How well do first-principles methods describe NH4ClO3 (R3m)?

Density. Calculations give 1.99 g/cm³ with r2SCAN+D4. Measurements give 1.91 g/cm³ (trigonal).